Relaxed structures from a DFT study of V on Nb's site at the 1/2⟨111⟩ screw dislocation in Nb (Im-3m)

They can include metastable forms and reference structures, such as a clean host or a free molecule. Learned potentials proposed many of the starting structures, and made any amorphous part.

The defect in the dipole's cell (Nb404V), relaxed in PBEsol with the first 222 atoms held:
405
Lattice="20.0833 -20.8592 1.4861 20.0833 20.8592 -1.4861 0 0 8.5031" pbc="T T T"
Nb 20.99 17.399 -1.175
Nb 11.526 10.426 -0.655
Nb 15.645 8.146 -0.403
Nb 15.648 12.7 -0.422
Nb 23.69 12.772 -0.394
Nb 19.711 10.424 -0.332
Nb 19.703 15.042 -0.294
Nb 15.62 3.591 -0.241
Nb 6.013 5.881 -0.106
Nb 19.572 19.676 -0.13
Nb 15.473 -1.025 0.122
Nb 10.142 3.651 0.221
Nb 10.147 8.156 0.206
Nb 4.822 -1.022 0.353
Nb 26.31 12.783 0.428
Nb 14.277 5.873 0.534
Nb 14.278 10.423 0.451
Nb 11.457 -8.085 0.644
Nb 11.462 -3.385 0.558
Nb 18.362 8.129 0.621
Nb 18.365 12.718 0.604
Nb 22.359 15.099 0.624
Nb 8.775 1.329 0.714
Nb 4.669 3.598 0.686
Nb 18.322 17.317 0.713
Nb 7.535 -5.726 0.917
Nb 14.212 1.311 0.86
Nb 8.76 5.883 1.038
Nb 18.024 -5.757 1.225
Nb 3.562 -3.392 1.203
Nb 7.447 -1.036 1.178
Nb 18.022 -15.104 1.255
Nb 22.016 -12.722 1.275
Nb 18.009 -10.43 1.293
Nb 14.088 -3.372 1.294
Nb 12.903 8.155 1.34
Nb 26.103 -10.428 1.428
Nb 14.072 -8.076 1.438
Nb 3.401 1.272 1.47
Nb 12.898 3.611 1.486
Nb 17.011 10.423 1.508
Nb 24.991 15.132 1.475
Nb 17.003 5.857 1.586
Nb 21.047 12.747 1.558
Nb 17.01 14.989 1.551
Nb 10.148 -5.739 1.67
Nb 10.145 -1.034 1.655
Nb 20.99 17.399 1.659
Nb 7.389 3.617 1.793
Nb 20.809 -19.681 2.008
Nb 6.207 -3.37 2.03
Nb 16.736 -3.391 2.119
Nb 12.847 -1.041 2.131
Nb 20.678 -15.047 2.173
Nb 20.67 -10.429 2.211
Nb 11.53 5.879 2.225
Nb 11.526 10.426 2.18
Nb 16.691 -12.777 2.273
Nb 24.733 -12.705 2.3
Nb 16.692 -8.084 2.259
Nb 2.158 -1.094 2.29
Nb 12.761 -5.727 2.421
Nb 6.077 1.315 2.434
Nb 15.645 8.146 2.431
Nb 15.648 12.7 2.413
Nb 23.69 12.772 2.44
Nb 28.855 -10.43 2.534
Nb 19.711 10.424 2.502
Nb 19.703 15.042 2.541
Nb 11.511 1.324 2.578
Nb 15.62 3.591 2.593
Nb 8.84 -8.084 2.707
Nb 6.013 5.881 2.729
Nb 19.572 19.676 2.705
Nb 8.831 -3.384 2.768
Nb 15.473 -1.025 2.956
Nb 10.147 8.156 3.04
Nb 19.392 -17.403 3.054
Nb 19.336 -8.107 3.14
Nb 10.142 3.651 3.055
Nb 23.371 -14.994 3.162
Nb 19.334 -12.752 3.156
Nb 23.37 -10.428 3.205
Nb 15.388 -5.726 3.211
Nb 4.822 -1.022 3.187
Nb 15.38 -10.431 3.275
Nb 14.278 10.423 3.285
Nb 26.31 12.783 3.262
Nb 27.473 -12.699 3.39
Nb 11.462 -3.385 3.392
Nb 14.277 5.873 3.369
Nb 18.365 12.718 3.439
Nb 11.457 -8.085 3.478
Nb 8.775 1.329 3.548
Nb 4.669 3.598 3.52
Nb 18.362 8.129 3.456
Nb 22.359 15.099 3.459
Nb 18.322 17.317 3.547
Nb 14.212 1.311 3.694
Nb 7.535 -5.726 3.752
Nb 8.76 5.883 3.872
Nb 22.059 -17.322 4
Nb 3.562 -3.392 4.038
Nb 7.447 -1.036 4.012
Nb 18.022 -15.104 4.089
Nb 22.016 -12.722 4.109
Nb 18.009 -10.43 4.128
Nb 18.024 -5.757 4.059
Nb 14.088 -3.372 4.128
Nb 12.903 8.155 4.175
Nb 26.103 -10.428 4.262
Nb 14.072 -8.076 4.272
Nb 3.401 1.272 4.305
Nb 12.898 3.611 4.321
Nb 17.011 10.423 4.342
Nb 24.991 15.132 4.309
Nb 17.003 5.857 4.421
Nb 21.047 12.747 4.392
Nb 17.01 14.989 4.386
Nb 10.148 -5.739 4.504
Nb 10.145 -1.034 4.489
Nb 20.99 17.399 4.494
Nb 7.389 3.617 4.627
Nb 20.809 -19.681 4.843
Nb 6.207 -3.37 4.864
Nb 20.678 -15.047 5.007
Nb 20.67 -10.429 5.046
Nb 16.736 -3.391 4.953
Nb 12.847 -1.041 4.966
Nb 11.526 10.426 5.014
Nb 16.691 -12.777 5.107
Nb 24.733 -12.705 5.135
Nb 16.692 -8.084 5.093
Nb 2.158 -1.094 5.124
Nb 11.53 5.879 5.059
Nb 15.648 12.7 5.247
Nb 12.761 -5.727 5.255
Nb 6.077 1.315 5.268
Nb 15.645 8.146 5.265
Nb 19.711 10.424 5.336
Nb 23.69 12.772 5.275
Nb 28.855 -10.43 5.368
Nb 11.511 1.324 5.412
Nb 15.62 3.591 5.428
Nb 19.703 15.042 5.375
Nb 8.84 -8.084 5.541
Nb 19.572 19.676 5.539
Nb 8.831 -3.384 5.602
Nb 6.013 5.881 5.563
Nb 15.473 -1.025 5.79
Nb 19.392 -17.404 5.888
Nb 10.142 3.651 5.89
Nb 10.147 8.156 5.874
Nb 23.371 -14.994 5.996
Nb 19.334 -12.752 5.99
Nb 23.37 -10.427 6.039
Nb 19.336 -8.107 5.975
Nb 15.388 -5.726 6.045
Nb 4.822 -1.022 6.022
Nb 15.38 -10.431 6.11
Nb 14.278 10.423 6.12
Nb 26.31 12.783 6.096
Nb 27.473 -12.699 6.225
Nb 11.462 -3.385 6.226
Nb 14.277 5.873 6.203
Nb 11.457 -8.085 6.313
Nb 18.362 8.129 6.29
Nb 18.365 12.718 6.273
Nb 22.359 15.099 6.293
Nb 8.775 1.329 6.382
Nb 4.669 3.598 6.355
Nb 18.322 17.317 6.382
Nb 14.212 1.311 6.529
Nb 7.535 -5.726 6.586
Nb 8.76 5.883 6.706
Nb 22.059 -17.322 6.834
Nb 7.447 -1.036 6.847
Nb 18.022 -15.104 6.923
Nb 22.016 -12.722 6.943
Nb 18.024 -5.757 6.894
Nb 3.562 -3.392 6.872
Nb 18.009 -10.43 6.962
Nb 14.088 -3.372 6.962
Nb 12.903 8.155 7.009
Nb 26.103 -10.428 7.097
Nb 14.072 -8.075 7.106
Nb 3.401 1.272 7.139
Nb 24.991 15.132 7.143
Nb 12.898 3.611 7.155
Nb 17.011 10.423 7.177
Nb 21.047 12.747 7.226
Nb 17.01 14.989 7.22
Nb 10.148 -5.739 7.339
Nb 10.145 -1.034 7.324
Nb 17.003 5.857 7.255
Nb 7.389 3.617 7.461
Nb 20.809 -19.681 7.677
Nb 6.207 -3.37 7.699
Nb 20.678 -15.047 7.841
Nb 16.736 -3.391 7.787
Nb 12.847 -1.041 7.8
Nb 16.691 -12.777 7.942
Nb 20.67 -10.429 7.88
Nb 16.692 -8.084 7.927
Nb 11.53 5.879 7.894
Nb 24.733 -12.705 7.969
Nb 2.158 -1.094 7.958
Nb 12.761 -5.727 8.089
Nb 6.077 1.315 8.103
Nb 28.855 -10.43 8.202
Nb 11.511 1.324 8.247
Nb 8.84 -8.084 8.375
Nb 8.831 -3.384 8.437
Nb 19.392 -17.403 8.723
Nb 23.371 -14.994 8.831
Nb 19.334 -12.752 8.824
Nb 19.336 -8.107 8.809
Nb 15.38 -10.431 8.944
Nb 23.37 -10.427 8.874
Nb 15.388 -5.726 8.88
Nb 27.473 -12.699 9.059
Nb 22.059 -17.322 9.669
Nb 27.617 10.424 -0.594
Nb 23.691 8.076 -0.378
Nb 19.702 5.806 -0.262
Nb 23.652 3.383 -0.241
Nb 34.166 3.359 -0.154
Nb 19.574 1.177 -0.07
Nb 30.16 1.026 0.212
Nb 30.227 5.724 0.202
Nb 27.484 -3.6 0.399
Nb 36.978 -1.275 0.408
Nb 26.31 8.065 0.441
Nb 26.309 3.333 0.574
Nb 22.373 10.424 0.586
Nb 32.908 1.028 0.691
Nb 36.817 3.385 0.674
Nb 22.362 5.749 0.655
Nb 31.62 -5.884 0.843
Nb 18.319 3.532 0.763
Nb 22.253 1.088 0.86
Nb 26.184 -1.288 1.013
Nb 18.142 -1.093 1.016
Nb 32.84 5.713 0.956
Nb 22.069 -3.536 1.119
Nb 35.711 -3.6 1.192
Nb 31.596 -1.323 1.164
Nb 28.924 8.073 1.232
Nb 22.02 -8.133 1.259
Nb 26.104 -5.872 1.35
Nb 28.903 3.357 1.306
Nb 12.907 12.696 1.323
Nb 14.07 -12.791 1.45
Nb 25.002 10.424 1.438
Nb 35.554 1.018 1.523
Nb 24.999 5.709 1.499
Nb 21.046 8.101 1.573
Nb 10.149 -10.435 1.681
Nb 30.233 -8.158 1.674
Nb 30.243 -3.653 1.667
Nb 24.926 1.021 1.749
Nb 20.993 3.45 1.702
Nb 16.893 1.268 1.822
Nb 20.817 -1.18 1.946
Nb 31.538 3.368 1.933
Nb 34.367 -5.883 1.985
Nb 31.539 8.074 2.003
Nb 20.684 -5.811 2.142
Nb 24.764 -3.589 2.126
Nb 28.877 -1.341 2.155
Nb 27.617 10.424 2.241
Nb 24.738 -8.149 2.284
Nb 34.302 -1.316 2.276
Nb 27.621 5.706 2.288
Nb 38.222 1.089 2.423
Nb 12.764 -10.435 2.47
Nb 28.85 -5.88 2.492
Nb 27.549 1.031 2.535
Nb 23.691 8.077 2.456
Nb 23.655 3.381 2.593
Nb 19.701 5.806 2.573
Nb 34.171 3.362 2.678
Nb 19.574 1.177 2.765
Nb 32.992 -3.619 2.922
Nb 23.501 -1.269 2.889
Nb 19.396 -3.456 3.009
Nb 30.234 1.025 3.045
Nb 30.23 5.725 3.037
Nb 23.38 -5.859 3.131
Nb 15.387 -15.141 3.236
Nb 27.483 -3.611 3.236
Nb 36.98 -1.276 3.242
Nb 26.309 8.065 3.275
Nb 27.478 -8.157 3.375
Nb 26.302 3.353 3.42
Nb 22.373 10.424 3.42
Nb 32.93 1.03 3.526
Nb 36.819 3.386 3.509
Nb 22.361 5.75 3.488
Nb 18.319 3.532 3.597
Nb 31.621 -5.887 3.679
Nb 22.252 1.087 3.695
Nb 32.842 5.716 3.791
Nb 26.18 -1.303 3.857
Nb 18.142 -1.093 3.85
Nb 35.711 -3.601 4.027
Nb 22.069 -3.533 3.952
Nb 31.61 -1.334 4.001
Nb 22.02 -8.133 4.094
Nb 28.914 3.365 4.15
Nb 28.923 8.074 4.066
Nb 26.106 -5.872 4.184
Nb 12.907 12.696 4.158
Nb 14.07 -12.792 4.284
Nb 24.997 5.713 4.336
Nb 25.002 10.424 4.272
Nb 35.559 1.018 4.357
Nb 21.047 8.1 4.408
Nb 10.148 -10.435 4.515
Nb 30.234 -8.159 4.509
Nb 30.238 -3.651 4.502
Nb 20.992 3.45 4.537
Nb 24.925 1.02 4.589
Nb 16.893 1.268 4.656
Nb 34.368 -5.886 4.82
Nb 20.817 -1.179 4.78
Nb 31.545 3.377 4.772
Nb 31.54 8.075 4.837
Nb 20.684 -5.81 4.976
Nb 24.766 -3.587 4.961
Nb 28.874 -1.326 4.986
Nb 24.738 -8.147 5.119
Nb 34.303 -1.32 5.113
Nb 27.622 5.71 5.127
Nb 27.617 10.424 5.075
Nb 12.764 -10.434 5.304
Nb 28.852 -5.879 5.328
Nb 38.223 1.089 5.258
Nb 23.691 8.076 5.29
Nb 23.654 3.381 5.428
Nb 19.701 5.806 5.407
Nb 27.546 1.026 5.458
Nb 34.171 3.364 5.514
Nb 19.574 1.177 5.599
Nb 23.505 -1.264 5.728
Nb 32.988 -3.621 5.759
Nb 19.397 -3.456 5.843
Nb 30.247 1.031 5.878
Nb 30.23 5.728 5.872
Nb 23.382 -5.857 5.966
Nb 15.388 -15.139 6.071
Nb 27.486 -3.6 6.073
Nb 36.977 -1.276 6.077
Nb 26.31 8.065 6.109
Nb 27.479 -8.155 6.21
Nb 26.301 3.352 6.26
Nb 36.818 3.386 6.344
Nb 22.361 5.749 6.323
Nb 22.373 10.424 6.255
Nb 32.934 1.028 6.36
Nb 18.319 3.532 6.432
Nb 31.619 -5.882 6.513
Nb 22.256 1.089 6.532
Nb 32.842 5.718 6.625
Nb 26.181 -1.287 6.703
Nb 18.141 -1.093 6.685
Nb 22.071 -3.534 6.786
Nb 31.592 -1.329 6.838
Nb 22.021 -8.132 6.928
Nb 35.71 -3.602 6.862
Nb 28.925 8.075 6.899
Nb 26.107 -5.867 7.019
Nb 28.903 3.355 6.994
Nb 12.907 12.696 6.992
Nb 14.071 -12.79 7.118
Nb 25.002 10.424 7.107
Nb 35.556 1.017 7.193
Nb 24.997 5.713 7.172
Nb 21.047 8.101 7.242
Nb 10.149 -10.434 7.35
Nb 30.234 -8.156 7.343
Nb 30.229 -3.631 7.336
Nb 24.948 1.023 7.435
Nb 20.992 3.449 7.371
Nb 16.893 1.268 7.49
Nb 20.817 -1.18 7.613
Nb 31.537 3.371 7.607
Nb 34.366 -5.883 7.654
Nb 31.54 8.076 7.672
Nb 20.684 -5.811 7.811
Nb 24.767 -3.583 7.797
Nb 28.835 -1.259 7.817
Nb 34.297 -1.317 7.948
Nb 24.738 -8.147 7.953
Nb 27.619 5.713 7.959
Nb 12.764 -10.434 8.139
Nb 38.222 1.089 8.092
Nb 28.852 -5.873 8.16
V 27.496 1.062 8.247
Nb 32.987 -3.615 8.59
Nb 23.498 -1.267 8.56
Nb 19.396 -3.456 8.677
Nb 23.38 -5.859 8.8
Nb 15.387 -15.14 8.906
Nb 27.478 -8.156 9.043

The defect in the dipole's cell (Nb404V), relaxed in PBEsol with the first 222 atoms held:
405
Lattice="20.0833 -20.8592 1.4861 20.0833 20.8592 -1.4861 0 0 8.5031" pbc="T T T"
Nb 20.99 17.399 -1.175
Nb 11.526 10.426 -0.655
Nb 15.645 8.146 -0.403
Nb 23.69 12.772 -0.394
Nb 19.699 5.807 -0.261
Nb 19.711 10.424 -0.332
Nb 19.703 15.042 -0.294
Nb 15.62 3.591 -0.241
Nb 6.013 5.881 -0.106
Nb 15.473 -1.025 0.122
Nb 10.142 3.651 0.221
Nb 10.147 8.156 0.206
Nb 4.822 -1.022 0.353
Nb 26.31 12.783 0.428
Nb 14.277 5.873 0.534
Nb 14.278 10.423 0.451
Nb 11.457 -8.085 0.644
Nb 11.462 -3.385 0.558
Nb 18.362 8.129 0.621
Nb 22.372 10.425 0.586
Nb 18.365 12.718 0.604
Nb 22.359 15.099 0.624
Nb 8.775 1.329 0.714
Nb 4.669 3.598 0.686
Nb 18.316 3.533 0.764
Nb 7.535 -5.726 0.917
Nb 14.212 1.311 0.86
Nb 18.139 -1.093 1.017
Nb 8.76 5.883 1.038
Nb 18.024 -5.757 1.225
Nb 3.562 -3.392 1.203
Nb 7.447 -1.036 1.178
Nb 22.016 -12.722 1.275
Nb 18.009 -10.43 1.293
Nb 22.019 -8.134 1.258
Nb 14.088 -3.372 1.294
Nb 12.903 8.155 1.34
Nb 26.103 -10.428 1.428
Nb 14.072 -8.076 1.438
Nb 3.401 1.272 1.47
Nb 12.898 3.611 1.486
Nb 17.011 10.423 1.508
Nb 24.991 15.132 1.475
Nb 17.003 5.857 1.586
Nb 21.045 8.102 1.573
Nb 21.047 12.747 1.558
Nb 10.148 -5.739 1.67
Nb 10.145 -1.034 1.655
Nb 20.99 17.399 1.659
Nb 16.892 1.268 1.823
Nb 7.389 3.617 1.793
Nb 6.207 -3.37 2.03
Nb 20.682 -5.812 2.14
Nb 16.736 -3.391 2.119
Nb 12.847 -1.041 2.131
Nb 20.678 -15.047 2.173
Nb 20.67 -10.429 2.211
Nb 11.53 5.879 2.225
Nb 11.526 10.426 2.18
Nb 24.733 -12.705 2.3
Nb 16.692 -8.084 2.259
Nb 2.158 -1.094 2.29
Nb 12.761 -5.727 2.421
Nb 6.077 1.315 2.434
Nb 15.645 8.146 2.431
Nb 23.69 12.772 2.44
Nb 28.855 -10.43 2.534
Nb 19.711 10.424 2.502
Nb 19.703 15.042 2.541
Nb 11.511 1.324 2.578
Nb 15.62 3.591 2.593
Nb 19.699 5.807 2.573
Nb 8.84 -8.084 2.707
Nb 6.013 5.881 2.729
Nb 8.831 -3.384 2.768
Nb 19.394 -3.457 3.008
Nb 15.473 -1.025 2.956
Nb 10.147 8.156 3.04
Nb 19.336 -8.107 3.14
Nb 10.142 3.651 3.055
Nb 23.371 -14.994 3.162
Nb 19.334 -12.752 3.156
Nb 23.37 -10.428 3.205
Nb 15.388 -5.726 3.211
Nb 4.822 -1.022 3.187
Nb 14.278 10.423 3.285
Nb 26.31 12.783 3.262
Nb 27.473 -12.699 3.39
Nb 11.462 -3.385 3.392
Nb 14.277 5.873 3.369
Nb 22.372 10.425 3.42
Nb 18.365 12.718 3.439
Nb 11.457 -8.085 3.478
Nb 8.775 1.329 3.548
Nb 4.669 3.598 3.52
Nb 18.362 8.129 3.456
Nb 22.359 15.099 3.459
Nb 18.316 3.533 3.599
Nb 14.212 1.311 3.694
Nb 7.535 -5.726 3.752
Nb 18.139 -1.093 3.851
Nb 8.76 5.883 3.872
Nb 22.059 -17.322 4
Nb 3.562 -3.392 4.038
Nb 7.447 -1.036 4.012
Nb 22.016 -12.722 4.109
Nb 18.009 -10.43 4.128
Nb 22.019 -8.134 4.092
Nb 18.024 -5.757 4.059
Nb 14.088 -3.372 4.128
Nb 12.903 8.155 4.175
Nb 26.103 -10.428 4.262
Nb 14.072 -8.076 4.272
Nb 3.401 1.272 4.305
Nb 12.898 3.611 4.321
Nb 17.011 10.423 4.342
Nb 24.991 15.132 4.309
Nb 17.003 5.857 4.421
Nb 21.044 8.102 4.407
Nb 21.047 12.747 4.392
Nb 10.148 -5.739 4.504
Nb 10.145 -1.034 4.489
Nb 20.99 17.399 4.494
Nb 7.389 3.617 4.627
Nb 16.892 1.268 4.657
Nb 6.207 -3.37 4.864
Nb 20.678 -15.047 5.007
Nb 20.67 -10.429 5.046
Nb 20.682 -5.812 4.975
Nb 16.736 -3.391 4.953
Nb 12.847 -1.041 4.966
Nb 11.526 10.426 5.014
Nb 24.733 -12.705 5.135
Nb 16.692 -8.084 5.093
Nb 2.158 -1.094 5.124
Nb 11.53 5.879 5.059
Nb 12.761 -5.727 5.255
Nb 6.077 1.315 5.268
Nb 15.645 8.146 5.265
Nb 19.711 10.424 5.336
Nb 23.69 12.772 5.275
Nb 28.855 -10.43 5.368
Nb 11.511 1.324 5.412
Nb 15.62 3.591 5.428
Nb 19.699 5.807 5.407
Nb 19.703 15.042 5.375
Nb 8.84 -8.084 5.541
Nb 8.831 -3.384 5.602
Nb 6.013 5.881 5.563
Nb 19.394 -3.457 5.843
Nb 15.473 -1.025 5.79
Nb 10.142 3.651 5.89
Nb 10.147 8.156 5.874
Nb 23.371 -14.994 5.996
Nb 19.334 -12.752 5.99
Nb 23.37 -10.427 6.039
Nb 19.336 -8.107 5.975
Nb 15.388 -5.726 6.045
Nb 4.822 -1.022 6.022
Nb 14.278 10.423 6.12
Nb 26.31 12.783 6.096
Nb 27.473 -12.699 6.225
Nb 11.462 -3.385 6.226
Nb 14.277 5.873 6.203
Nb 11.457 -8.085 6.313
Nb 18.362 8.129 6.29
Nb 22.372 10.425 6.254
Nb 18.365 12.718 6.273
Nb 22.359 15.099 6.293
Nb 8.775 1.329 6.382
Nb 18.316 3.533 6.433
Nb 4.669 3.598 6.355
Nb 14.212 1.311 6.529
Nb 7.535 -5.726 6.586
Nb 18.139 -1.093 6.686
Nb 8.76 5.883 6.706
Nb 22.059 -17.322 6.834
Nb 7.447 -1.036 6.847
Nb 22.016 -12.722 6.943
Nb 22.019 -8.134 6.926
Nb 18.024 -5.757 6.894
Nb 3.562 -3.392 6.872
Nb 18.009 -10.43 6.962
Nb 14.088 -3.372 6.962
Nb 12.903 8.155 7.009
Nb 26.103 -10.428 7.097
Nb 14.072 -8.075 7.106
Nb 3.401 1.272 7.139
Nb 24.991 15.132 7.143
Nb 12.898 3.611 7.155
Nb 21.045 8.102 7.242
Nb 17.011 10.423 7.177
Nb 21.047 12.747 7.226
Nb 10.148 -5.739 7.339
Nb 10.145 -1.034 7.324
Nb 17.003 5.857 7.255
Nb 16.892 1.268 7.491
Nb 7.389 3.617 7.461
Nb 6.207 -3.37 7.699
Nb 20.678 -15.047 7.841
Nb 20.682 -5.812 7.809
Nb 16.736 -3.391 7.787
Nb 12.847 -1.041 7.8
Nb 20.67 -10.429 7.88
Nb 16.692 -8.084 7.927
Nb 11.53 5.879 7.894
Nb 24.733 -12.705 7.969
Nb 2.158 -1.094 7.958
Nb 12.761 -5.727 8.089
Nb 6.077 1.315 8.103
Nb 28.855 -10.43 8.202
Nb 11.511 1.324 8.247
Nb 8.84 -8.084 8.375
Nb 8.831 -3.384 8.437
Nb 19.394 -3.457 8.677
Nb 23.371 -14.994 8.831
Nb 19.334 -12.752 8.824
Nb 19.336 -8.107 8.809
Nb 23.37 -10.427 8.874
Nb 15.388 -5.726 8.88
Nb 27.473 -12.699 9.059
Nb 22.059 -17.322 9.669
Nb 27.618 10.425 -0.592
Nb 23.691 8.077 -0.378
Nb 15.647 12.702 -0.422
Nb 23.653 3.381 -0.237
Nb 34.163 3.355 -0.157
Nb 19.572 1.177 -0.067
Nb 19.57 19.677 -0.13
V 30.232 1.057 0.232
Nb 30.234 5.728 0.209
Nb 27.494 -3.604 0.395
Nb 36.972 -1.274 0.407
Nb 26.311 8.068 0.444
Nb 26.304 3.357 0.591
Nb 32.868 1.028 0.675
Nb 36.812 3.381 0.672
Nb 22.36 5.75 0.655
Nb 18.319 17.321 0.712
Nb 31.62 -5.877 0.839
Nb 22.249 1.087 0.863
Nb 26.183 -1.311 1.02
Nb 32.841 5.711 0.955
Nb 22.069 -3.537 1.116
Nb 35.704 -3.597 1.191
Nb 31.584 -1.282 1.176
Nb 28.924 8.076 1.237
Nb 18.02 -15.106 1.253
Nb 26.107 -5.875 1.348
Nb 28.939 3.349 1.311
Nb 12.906 12.698 1.321
Nb 14.07 -12.792 1.448
Nb 25.002 10.425 1.439
Nb 35.542 1.015 1.516
Nb 24.998 5.718 1.507
Nb 17.008 14.993 1.549
Nb 10.149 -10.435 1.683
Nb 30.234 -8.156 1.673
Nb 30.243 -3.641 1.657
Nb 20.991 3.452 1.705
Nb 24.918 1.018 1.76
Nb 20.815 -1.182 1.946
Nb 31.538 3.364 1.935
Nb 20.808 -19.682 2.008
Nb 34.366 -5.88 1.981
Nb 31.541 8.072 2.006
Nb 24.769 -3.595 2.122
Nb 28.879 -1.307 2.124
Nb 27.618 10.425 2.243
Nb 16.69 -12.78 2.271
Nb 24.738 -8.15 2.284
Nb 34.291 -1.311 2.275
Nb 27.623 5.716 2.296
Nb 38.22 1.088 2.423
Nb 15.647 12.702 2.411
Nb 12.764 -10.435 2.471
Nb 28.851 -5.878 2.489
Nb 23.69 8.078 2.456
Nb 27.535 1.035 2.603
Nb 23.65 3.384 2.596
Nb 34.166 3.359 2.675
Nb 19.571 19.676 2.705
Nb 19.572 1.177 2.767
Nb 32.988 -3.612 2.92
Nb 23.497 -1.272 2.892
Nb 30.245 1.033 3.008
Nb 30.231 5.722 3.041
Nb 19.389 -17.405 3.053
Nb 23.38 -5.861 3.129
Nb 15.384 -15.145 3.233
Nb 27.488 -3.613 3.23
Nb 36.976 -1.271 3.239
Nb 15.379 -10.434 3.275
Nb 26.31 8.068 3.279
Nb 27.48 -8.157 3.375
Nb 26.299 3.365 3.427
Nb 32.927 1.028 3.517
Nb 36.818 3.384 3.506
Nb 22.359 5.751 3.489
Nb 18.319 17.319 3.547
Nb 31.62 -5.88 3.673
Nb 22.244 1.088 3.698
Nb 32.842 5.715 3.792
Nb 22.068 -3.536 3.95
Nb 26.175 -1.314 3.854
Nb 35.707 -3.598 4.025
Nb 31.603 -1.316 4.017
Nb 18.02 -15.107 4.087
Nb 28.925 8.075 4.07
Nb 26.107 -5.876 4.182
Nb 28.926 3.369 4.157
Nb 12.906 12.697 4.156
Nb 14.07 -12.793 4.282
Nb 24.996 5.717 4.341
Nb 25.002 10.425 4.273
Nb 35.555 1.019 4.352
Nb 17.009 14.991 4.384
Nb 10.149 -10.435 4.517
Nb 30.235 -8.157 4.508
Nb 30.239 -3.649 4.492
Nb 20.989 3.452 4.539
Nb 24.914 1.021 4.599
Nb 20.808 -19.681 4.843
Nb 34.367 -5.883 4.816
Nb 20.813 -1.183 4.78
Nb 31.543 3.366 4.778
Nb 31.541 8.073 4.84
Nb 24.767 -3.591 4.957
Nb 28.877 -1.314 4.962
Nb 16.69 -12.78 5.105
Nb 24.738 -8.149 5.118
Nb 34.3 -1.319 5.114
Nb 27.624 5.717 5.131
Nb 27.618 10.424 5.077
Nb 15.647 12.701 5.246
Nb 12.764 -10.435 5.305
Nb 28.852 -5.877 5.326
Nb 38.222 1.089 5.256
Nb 23.691 8.077 5.291
Nb 27.543 1.033 5.433
Nb 23.647 3.383 5.433
Nb 34.17 3.363 5.51
Nb 19.569 19.676 5.539
Nb 19.572 1.177 5.602
Nb 23.495 -1.268 5.729
Nb 32.989 -3.618 5.754
Nb 19.39 -17.404 5.888
Nb 30.236 5.722 5.88
Nb 23.381 -5.859 5.963
Nb 30.225 1.033 5.951
Nb 15.387 -15.142 6.069
Nb 15.379 -10.433 6.109
Nb 27.488 -3.606 6.064
Nb 36.974 -1.275 6.075
Nb 26.311 8.067 6.113
Nb 27.479 -8.156 6.209
Nb 32.937 1.031 6.346
Nb 26.301 3.361 6.262
Nb 36.815 3.385 6.342
Nb 22.36 5.749 6.324
Nb 18.318 17.319 6.381
Nb 31.622 -5.881 6.509
Nb 22.246 1.088 6.532
Nb 32.844 5.714 6.627
Nb 26.184 -1.307 6.693
Nb 22.069 -3.535 6.784
Nb 18.02 -15.105 6.922
Nb 35.705 -3.602 6.861
Nb 31.6 -1.307 6.857
Nb 28.925 8.074 6.905
Nb 26.108 -5.872 7.017
Nb 28.929 3.366 7
Nb 12.907 12.698 6.991
Nb 14.071 -12.791 7.117
Nb 25.002 10.424 7.107
Nb 35.551 1.015 7.192
Nb 24.998 5.714 7.176
Nb 17.008 14.991 7.218
Nb 30.235 -8.156 7.342
Nb 30.236 -3.641 7.328
Nb 10.15 -10.435 7.351
Nb 24.925 1.017 7.435
Nb 20.99 3.451 7.374
Nb 20.814 -1.181 7.615
Nb 31.53 3.347 7.625
Nb 20.807 -19.681 7.678
Nb 34.367 -5.883 7.651
Nb 31.543 8.074 7.673
Nb 24.771 -3.59 7.791
Nb 28.896 -1.28 7.803
Nb 16.691 -12.779 7.94
Nb 34.291 -1.316 7.949
Nb 24.738 -8.149 7.952
Nb 27.626 5.713 7.968
Nb 12.764 -10.434 8.139
Nb 38.217 1.088 8.092
Nb 28.853 -5.874 8.16
Nb 27.599 1.032 8.275
Nb 32.983 -3.609 8.589
Nb 23.498 -1.271 8.56
Nb 19.389 -17.404 8.723
Nb 23.381 -5.86 8.798
Nb 15.385 -15.141 8.903
Nb 15.38 -10.433 8.943
Nb 27.479 -8.156 9.043
